First-principles data

HISS gives a neutral arsenic vacancy in As1 B4 P2 Sb1 [P-4m2] (32-atom cell) (remark: doubtful: the moment doesn't fit the electron count, so bands are partly filled on this k-mesh) a theoretical gap between filled and empty levels of 0.000 eV, a net spin moment of the cell of 1.5 μB and a largest spin moment on one atom of 0.160 μB.